Calculated properties

We ran LDA on r2SCAN+rVV10 geometries on a freestanding (101)-oriented tetragonal HfO2 (P42/nmc) thin film with a thickness of 6 cation layers (bare slab with 2 Y replacing surface-layer Hf and 1 oxygen vacancy per 45 Å² in-plane cell, indices in the 3.6 × 3.6 × 5.2 Å basis) (remark: the same calculation in r2SCAN+rVV10 missed its lab check; the doped film is only metastable; the doped film is only metastable with the dopants in the middle) and found that its segregation energy from the film's middle (negative if favorable) is -0.632 eV per Y. We ran r2SCAN+rVV10 on a freestanding (101)-oriented tetragonal Hf0.5Zr0.5O2 (P42/nmc) thin film with a thickness of 6 cation layers (indexed on a 3.6 × 3.6 × 5.2 Å cell, Hf and Zr in alternate planes, bare, doped with 2 Y for Hf and 1 O vacancy per 45 Å² cell, dopants in the second cation layer) (remark: this method missed its lab check; the doped film is only metastable with the dopants in the middle) and found that its segregation energy from the film's middle (negative if favorable) is -0.509 eV per Y.